DFT results

Ga1 In1 Li2 Se4 in #82, Ga-site Pb (Pb_Ga), 1 out of 5 by PBEsol → net spin magnetic moment per cell 1 μB, largest single-site spin moment (m_max) 0.130 μB
MoNi2Zn, (110) film, about 7 Å thick by HSE06 → calculated bandgap energy 0.00 eV
Ag7 Au1 Cu1 Sn2 in #8 by SG4 → DOS near E_F (about ±0.4 eV) 0.292 states/eV per atom
Te3 Y2 in #70, (001)-oriented surface, thickness t = 12.9 Å by PBEsol → γ_surf 0.42 J/m^2
Mg2 S1 Se4 Te1 Zn4 in #8 by r2SCAN → average nearest-neighbor distance around Te (CN = 4) 2.659 Å, average nearest-neighbor distance around S (CN = 4) 2.416 Å
Ba3 Sr4 in #139 by PET-MAD-S 1.6 (machine-learned potential) → Voigt–Reuss–Hill shear modulus 4.10 GPa, Young's modulus E in the Hill approximation 10.78 GPa, elastic stiffness constant C11 9.94 GPa, elastic stiffness constant C12 9.41 GPa, elastic stiffness constant C13 8.90 GPa, elastic stiffness constant C33 14.61 GPa
Co1 Fe4 Pt3 in #2 by HSE12s → magnetization M 2.02 μB/atom
Ag1 Cl6 Na2 Pb1 in #146, neutral Cl vacancy (V_Cl) (site 1 of 2), 30 atoms per supercell, pure elements as reference by PBEsol → formation enthalpy 0.90 eV